Calculated properties

ordered LiGaSe1.5Te0.5 (C2, No. 5) was studied in SevenNet-0 (machine-learned potential), where its Voigt–Reuss–Hill shear modulus equals 11.83 GPa, its Young's modulus (Voigt–Reuss–Hill average) equals 31.32 GPa, its Poisson's ratio (Voigt–Reuss–Hill average) equals 0.323, its polycrystalline longitudinal sound velocity equals 3.289 km s⁻¹, its vt (polycrystal) equals 1.680 km s⁻¹ and its Debye temperature (elastic) equals 190.1 K. Within r2SCAN, Co4N (Pm-3m) (+2.25% biaxial strain in the (001) plane) is found to have a total magnetic moment per atom of 1.36 μB/atom.